Simulation summary

SG4 gives Al_Si (site 1 of 3) in Sr4GaSi3 [Pmm2] (1 in 12) a density of states within about 0.4 eV of the Fermi level of 0.462 states/eV per atom. r²SCAN predicts that Te_Y^0 (site 2 of 2) in Y6ZnTe3S2 [C2/m] (36-atom cell) has a density of states within about 0.4 eV of the Fermi level of 0.367 states/eV per atom. r²SCAN+SOC predicts that Ti_Hf in HfZr3N4 [P-6m2] (1 in 4) has a density of states within about 0.4 eV of the Fermi level of 0.269 states/eV per atom. r²SCAN+D3(BJ) gives V_Rh^0 (site 3 of 5) in ScZr3Rh12 [P4/mmm] (32-atom cell) a density of states within about 0.4 eV of the Fermi level of 0.843 states/eV per atom. PBEsol gives SrCaMg4Ag2 [Pmm2] a density of states within about 0.4 eV of the Fermi level of 0.610 states/eV per atom. BEEF-vdW predicts that Au substituting for Ag in Ag2ZnIn [I4/mmm] (1 in 16) has a density of states within about 0.4 eV of the Fermi level of 0.303 states/eV per atom. AM05 predicts that Sb substituting for Bi in Pt5InBi [P4/mmm] (1 in 4) has a density of states within about 0.4 eV of the Fermi level of 0.361 states/eV per atom. SOGGA gives Zr_Hf in Hf2MoPt [Fm-3m] (12.5% Zr) a density of states within about 0.4 eV of the Fermi level of 0.440 states/eV per atom. r²SCAN+SOC gives Zn substituting for Cu (8-fold site) in YCu3Ga2 [Cmmm] (1 in 18) a density of states within about 0.4 eV of the Fermi level of 0.333 states/eV per atom. r²SCAN+rVV10+SOC predicts that Lu_Sn in Cu3Au-type Ni3Sn (1 in 8) has a density of states within about 0.4 eV of the Fermi level of 0.797 states/eV per atom. PBEsol gives a neutral As vacancy (next to 3 Rh and 6 Zr) in ZrRhAs [P31m] (27-atom cell) (remark: doubtful: the average over energy may be far from the value at the Fermi level itself, and can even change the other way) a density of states within about 0.4 eV of the Fermi level of 0.653 states/eV per atom. HSE06 gives CoPd3Si4 [Pm] a density of states within about 0.4 eV of the Fermi level of 0.204 states/eV per atom. HSE06 predicts that Sc_Ta in Ta2RhAl3 [P6_3/mmc] (1 in 12) has a density of states within about 0.4 eV of the Fermi level of 0.447 states/eV per atom. MVS predicts that V4TiNbGa4 [P4/m] has a density of states within about 0.4 eV of the Fermi level of 0.632 states/eV per atom. r²SCAN+SOC predicts that a neutral Ba vacancy (site 1 of 2) in Ba3AlSn2O9 [P-3m1] (30-atom cell) has a density of states within about 0.4 eV of the Fermi level of 0.746 states/eV per atom. HSE06 gives Na substituting for Ag in Ti2Ag [I4/mmm] (20% Na) a density of states within about 0.4 eV of the Fermi level of 0.509 states/eV per atom.